DFT results

| Formula | Space group | Functional | m_h* (∥ a) [m_0] | m_h* along b [m_0] | Hole eff. mass (c direction) [m_0] |
|---|---|---|---|---|---|
| Ba₃O₄Sn | Pmn2₁ | r²SCAN | 0.86 | 0.90 | 1.1 |